Calculated properties

At the TPSS level, a sheet of Sn3PtS2Se6 (remark: doubtful: it includes the strain energy of another functional's geometry) shows a mixing energy relative to isostructural Pt2SSe3 and Sn2SSe3 sheets of -12.04 meV atom⁻¹.